First-principles data

As dangling bond (backed by two Ga) with added OH near the interface of Al2O3 on As-terminated GaAs(001), 0.7 Å below the upper Al2O3/As-terminated GaAs(001) interface (interface 1), in the GaAs
functional: HSE06
remark: one site in one model; shallow levels aren't counted; a lower structure may be missing; the passivant doesn't stay bonded at the defect; the defect moves or rebonds away from this site
lowest-energy charge state over the entire GaAs bandgap: 0.00 e